DFT results

Mg2Co3Si (R-3m) by r2SCAN → D_calc 5.31 g/cm^3, energy relative to competing phases -32 meV per atom, E_coh 3.90 eV/atom, DOS(EF) 0.55 per eV per atom
Cs2BiHgI6 (P2_1/c) by r2SCAN+rVV10 → D_calc 5.28 g/cm^3, energy relative to competing phases 54 meV per atom, E_coh 2.32 eV/atom, DOS(EF) 0.24 per eV per atom
Ho2Hg (I4/mmm) by rev-vdW-DF2 → D_calc 11.07 g/cm^3, DOS(EF) 1.19 per eV per atom
SmPdCd (P-62m) by r2SCAN → D_calc 9.18 g/cm^3, energy relative to competing phases -12 meV per atom, DOS(EF) 0.70 per eV per atom
Li6Si2O7 (P-42_1m) by r2SCAN → D_calc 2.44 g/cm^3, energy relative to competing phases 16 meV per atom, E_coh 5.19 eV/atom
Nd3Cu4Si4 (Immm) by r2SCAN → D_calc 6.54 g/cm^3, energy relative to competing phases -8 meV per atom, DOS(EF) 0.38 per eV per atom
Be2Ge2AsP3 (C2) by r2SCAN → D_calc 3.81 g/cm^3, energy relative to competing phases 4 meV per atom, E_coh 3.86 eV/atom
Ge3Te4 (C2/m) by HSEsol → D_calc 5.75 g/cm^3, energy relative to competing phases 48 meV per atom
Al2SiSe (I-42d) by r2SCAN → D_calc 2.85 g/cm^3, energy relative to competing phases 71 meV per atom, E_coh 3.96 eV/atom
LiBaB3S6 (Cc) by r2SCAN+rVV10 → D_calc 2.56 g/cm^3, energy relative to competing phases 16 meV per atom, E_coh 4.81 eV/atom
MgHgSe2 (I-42d) by r2SCAN+rVV10 → D_calc 5.80 g/cm^3, energy relative to competing phases 36 meV per atom, E_coh 2.82 eV/atom
ZnSiP2 (P-4m2) by r2SCAN → D_calc 3.42 g/cm^3, energy relative to competing phases 48 meV per atom, E_coh 3.58 eV/atom; vs experiment: ZnSiP2 (chalcopyrite, I-42d): density 3.393 g/cm³ (single crystal, 298 K, X-ray density)